Computed values

SnGeSeTe (R3m) | PET-MAD-S 1.6 (machine-learned potential) (remark: doubtful: it relaxed to a cell whose proportions differ from the given one's by over 8%; without LO-TO splitting) | highest zone-center phonon: 177 cm⁻¹
TiHfSi<sub>2</sub> (Pmc2<sub>1</sub>), (010) slab, 15.3-Å-thick slab | SevenNet-l3i5 (machine-learned potential) | surface energy: 2.12 J/m²